Computed values

HfVSb (space group I4/mmm); r2SCAN; net magnetic moment μ: 0.00 Bohr magnetons per atom